CaTi₂O₄ (space group #63)
functional: HSE06 hybrid DFT
theoretical energy gap: 0.00 eV

SmInS₃ (space group #11)
functional: HSE06+D3
remark: 4f levels left out
theoretical energy gap: 2.05 eV

SrSnTeO₆ (space group #149)
functional: HSE06 hybrid DFT
theoretical energy gap: 4.69 eV

NiPt₃O₆ (space group #65)
functional: r²SCAN+U
theoretical energy gap: 0.48 eV